Within DFT-LDA, Mg₄Au₂In (space group R3̄m) is found to have a density of states within about 0.4 eV of the Fermi level of 0.328 states/eV per atom.
Within optB88-vdW, Sr_{La} in MgLaRhGe₂ (space group I4̄m2) (substituted fraction x = 1/5) is found to have a density of states within about 0.4 eV of the Fermi level of 0.554 states/eV per atom.
Neutral V_{Se} (next to 2 Mo and 1 Sn) in SnMoSe₄ (space group Cm) (cell size N_atoms = 36) was studied in DFT-LDA, where its density of states within about 0.4 eV of the Fermi level equals 0.454 states/eV per atom.
Within r2SCAN meta-GGA, Zr_{Nb} (site 2 of 2) in ordered Ta₀.₅Nb₂.₅Ir (space group P4̄m2) (substituted fraction x = 1/20) is found to have a density of states within about 0.4 eV of the Fermi level of 0.632 states/eV per atom.
HfZr₅MnZn₅ (space group Imm2) was studied in HSE06 hybrid DFT, where its density of states within about 0.4 eV of the Fermi level equals 0.394 states/eV per atom.
Bi substituting for Ir in Ba2IrGaN (space group P4/mmm) (1 in 6) was studied in r2SCAN meta-GGA, where its density of states within about 0.4 eV of the Fermi level equals 0.618 states/eV per atom.
Within rev-vdW-DF2, Ca substituting for Ba (site 1 of 2) in Ba3Hf2InO9 (space group P-3m1) (1 in 6) is found to have a density of states within about 0.4 eV of the Fermi level of 0.755 states/eV per atom.
Within GGA-PBEsol, LaIr₂GeSi (space group I4mm) is found to have a density of states within about 0.4 eV of the Fermi level of 0.399 states/eV per atom.
Li substituting for Cu (site 3 of 3) in Sr2Cu4AlGe3 (space group C222) (1 in 12) was studied in r2SCAN meta-GGA, where its density of states within about 0.4 eV of the Fermi level equals 0.407 states/eV per atom.
Mg19CdAu12 (space group P312) was studied in GGA-PBEsol (remark: doubtful), where its density of states within about 0.4 eV of the Fermi level equals 0.326 states/eV per atom.
Within N12, Zn_{Cu} in Pt₃Cu₂Al₁₀ (space group I4/mmm) (substituted fraction x = 1/4) is found to have a density of states within about 0.4 eV of the Fermi level of 0.350 states/eV per atom.
Within DFT-LDA, YAg₇Al₅ (space group C2) is found to have a density of states within about 0.4 eV of the Fermi level of 0.296 states/eV per atom.
Within r2SCAN+rVV10, Sr₄BiP₂ (space group I4̄2d) is found to have a density of states within about 0.4 eV of the Fermi level of 0.726 states/eV per atom.
Within GGA-PBEsol, Ca₈Bi₅S (space group I4̄) is found to have a density of states within about 0.4 eV of the Fermi level of 0.413 states/eV per atom.
Cd_{Al} (next to 6 Al and 6 W) in Ti₂W₂AlC₃ (space group P6̄m2) (Cd doping level: 25%) was studied in GGA-PBEsol, where its density of states within about 0.4 eV of the Fermi level equals 0.465 states/eV per atom.
Fe_{Ni} (site 2 of 3) in Hf₂PdNi₃Al₂ (space group P4̄m2) (substituted fraction x = 1/12) was studied in GGA-PBEsol, where its density of states within about 0.4 eV of the Fermi level equals 0.633 states/eV per atom.
Pd_{Pt} (site 1 of 2) in D022 VPt₃ (substituted fraction x = 1/24) was studied in GGA-PBEsol, where its density of states within about 0.4 eV of the Fermi level equals 0.929 states/eV per atom, its spin polarisation near the Fermi level equals 16.88 %, its net spin moment of the cell equals 3.512 μB and its largest spin moment on one atom equals 0.570 μB.
Ba3ZrRu2O9 (space group P63/mmc) was studied in r2SCAN meta-GGA, where its density of states within about 0.4 eV of the Fermi level equals 0.459 states/eV per atom.
Within DFT-LDA, neutral V_{Ca} in CaIn₆Sn (space group P4/mmm) (cell size N_atoms = 32) (remark: doubtful) is found to have a density of states within about 0.4 eV of the Fermi level of 0.443 states/eV per atom.
Bi_{Ru} in modified-fluorite ruthenia (Bi doping level: 25%) was studied in vdW-DF3-opt1, where its density of states within about 0.4 eV of the Fermi level equals 0.606 states/eV per atom.
Within revTPSS, Nb₂WRh₃Al₆ (space group Cmmm) is found to have a density of states within about 0.4 eV of the Fermi level of 0.450 states/eV per atom.
Within HSE06 hybrid DFT, N_{S} in famatinite Cu₃SbS₄ (N doping level: 6.25%) is found to have a density of states within about 0.4 eV of the Fermi level of 0.247 states/eV per atom.
Pt₂Cu₃Zn₃ (space group Pmmm) was studied in r2SCAN meta-GGA, where its density of states within about 0.4 eV of the Fermi level equals 0.280 states/eV per atom.
Within HSE06 hybrid DFT, Ca_{Mg} (site 3 of 3) in Mg₉In₄ (space group I4/m) (substituted fraction x = 1/27) is found to have a density of states within about 0.4 eV of the Fermi level of 0.350 states/eV per atom.